At the PBE level, SrBaO4 (Pmmn) (2 + 2 superlattice) shows an electron effective mass of 0.61 electron masses.
At the PBE+D3(BJ) level, a two-dimensional crystal of nickel(II) bromide (two layers, parallel, Br over Ni) shows a largest spin moment on one atom of 1.369 μB and a binding energy of the two layers of 0.241 J/m².
At the revTPSS level, YRbF4 (R-3m) (remark: doubtful: it includes the strain energy of another functional's geometry) shows a formation energy of -3.67 eV per atom.
At the LDA level, a sheet of VTe2 (two layers, turned 180°, Te over a deeper Te) (remark: doubtful) shows a work function of 4.93 eV.
At the HSE06@PBE level, a two-dimensional crystal of tungsten diselenide (two layers, parallel, Se over W) (remark: doubtful: the step to a band edge, which was taken from another method's bands, may not hold here) shows an ionization energy of 5.21 eV.
According to r2SCAN, SnRbCsCl6 (F-43m) (1 + 1 superlattice) has an electron effective mass of 0.54 electron masses.
At the PET-OMAD-S (machine-learned potential) level, B4AsPSb2 (R3m) (1 + 1 superlattice) shows a volume of 15.1 Å³ per atom.
According to PBEsol, a two-dimensional crystal of cobalt(II) chloride has an electron affinity of 5.70 eV.